First-principles data

We ran HSE06 on r2SCAN geometries on an O atom (bonded to 2 In and 1 Ga; 3.24 Å from the defect) at an O vacancy holding one H (charge -1; as H on metal; the missing O was bonded to 2 In and 1 Zn; nearest metals In at 2.1 Å, In at 2.1 Å, Zn at 2.2 Å, Zn at 2.7 Å and Zn at 3.6 Å) in amorphous InGaZnO4 of low density (4.75 g/cm³) (remark: such values missed their lab check; a learned potential made the glass; metals trap two of the electrons, and in HSE06 such forms are almost never as stable as charge +1) and found that its oxygen-17 quadrupolar coupling C_Q is 6.21 MHz.